Simulation summary

Task: estimate the hybrid DFT (HSE06) result for orthorhombic AsBiCa2Mg (Cmc21).
Answer: theoretical smallest valence-to-conduction band gap at the same k-point 1.460 eV